Simulation summary

Formula, Symmetry, System, Functional, Remark, Density of states within about 0.2 eV of the Fermi level [states/eV per atom]
(11-20) hexagonal ordered Ta0.5Nb0.5N surface, "P-6m2, hexagonal", 8.9-Å-thick slab, PBE, -, 0.369
(1 1 0) cubic AlRu2Nb surface, "Fm-3m, cubic", 4.3-Å-thick slab, vdW-DF-cx, -, 0.797
(0 1 0) orthorhombic copper germanium selenide surface, -, 11.9-Å-thick slab, PBEsol, doubtful, 0.163
(0 1 0) orthorhombic TiGeSi surface, "Fdd2, orthorhombic", 6.5-Å-thick slab, PBE, -, 0.963
(10-10) NiAs-type nickel selenide surface, -, 15.8-Å-thick slab, r2SCAN, -, 0.632
(1 0 0) tetragonal TiYGe surface, "P4/nmm, tetragonal", 8.0-Å-thick slab, LDA, -, 1.292
(0 1 0) orthorhombic NiPdGeSi surface, "Pmn21, orthorhombic", 5.7-Å-thick slab, PBE, -, 0.561
Ta2HfC3, -, "film with its surfaces parallel to the (001) planes, thickness ≈ 10 Å, indexed as {110} in the underlying cubic cell, W substituted for the outermost Ta", PBE, -, 0.340